rev-vdW-DF2 predicts that atomic I on Ru(0001) pre-covered by 1,1,1,5,5,5-hexafluoropentane-2,4-dionate at 1.3 per nm² (1.59 nm² cell, hfac: hexafluoroacetylacetonate) has a minimum adsorbate–surface I–Ru distance of 2.71 Å.